First-principles data

crystal & symmetry & case & theory & remark & E$_{f}$ [eV atom⁻¹] \\
\hline
Ba2HgZnO4 & P2 & - & MACE-MPA-0 (machine-learned potential) & - & -1.8 \\
triclinic MgCdZnO$_{3}$ & No. 1 & P1 order with 53% unlike pairs & GGA-PBEsol & - & -1.7 \\
rhombohedral Mg$_{2}$LaSbO$_{6}$ & No. 148 & - & revTPSS & doubtful: it includes the strain energy of another functional's geometry & -2.5 \\
In8TeSSe6 & P3m1 & - & rev-vdW-DF2 & doubtful: it includes the strain energy of another functional's geometry & -0.5 \\
cubic Ni$_{2}$RuGe & No. 225 & - & PW91 & - & 0.1 \\
trigonal CdHgSTe & No. 156 & - & r2SCAN+SOC & - & -0.4 \\
tetragonal ordered Ta$_{0.5}$Nb$_{0.5}$Co$_{3}$ & No. 123 & - & MACE-MPA-0 (machine-learned potential) & - & -0.2 \\
monoclinic MgTiS$_{3}$ & No. 8 & - & r2SCAN+rVV10 & doubtful: it includes the strain energy of another functional's geometry & -1.5 \\
Ta4CrC5 & R-3m & - & WC & doubtful: it includes the strain energy of another functional's geometry & -0.6 \\
monoclinic WReS$_{4}$ & No. 11 & - & r²SCAN & doubtful: it includes the strain energy of another functional's geometry & -0.6 \\
rhombohedral TiCoCl$_{6}$ & No. 146 & - & LDA & - & -1.4 \\
cubic Mo$_{3}$ZnN & No. 221 & - & GGA-PBE & - & -0.1 \\
trigonal ordered AlSe$_{0.5}$S$_{0.5}$ & No. 156 & P3m1 order with 33% unlike pairs & PET-MAD-S 1.6+D3(BJ) (machine-learned potential) & - & -0.9 \\
rhombohedral ordered Sn$_{0.125}$Si$_{0.875}$ & No. 160 & - & GGA-PBE & - & 0.1 \\
rhombohedral CoFe & No. 166 & - & PW91 & - & 0.1 \\
tetragonal AlGe$_{2}$TaO$_{6}$ & No. 123 & - & GGA-PBE & doubtful: it includes the strain energy of another functional's geometry & -2.0 \\
orthorhombic Cr$_{2}$AlF$_{9}$ & No. 63 & - & PBE+U & - & -3.3 \\
glaserite-type K$_{3}$LuV$_{2}$O$_{8}$ & - & - & PBE+U & - & -2.8 \\
Ba2ZrSnO6 & Fm-3m & - & MACE-MPA-0 (machine-learned potential) & - & -2.9 \\
monoclinic ordered AlP$_{0.5}$As$_{0.5}$ & No. 8 & - & GGA-PBE & doubtful: it includes the strain energy of another functional's geometry & -0.6 \\
monoclinic Ga$_{7}$AlAs$_{6}$Sb$_{2}$ & No. 6 & - & GGA-PBE & doubtful: it includes the strain energy of another functional's geometry & -0.3 \\
monoclinic HfNbTi$_{2}$O$_{8}$ & No. 6 & - & MACE-MPA-0 (machine-learned potential) & - & -3.2 \\
tetragonal Ni$_{8}$In$_{2}$As & No. 123 & - & GGA-PBE & - & -0.1 \\
GaVCGe & P3m1 & - & LDA & doubtful: it includes the strain energy of another functional's geometry & 0.6 \\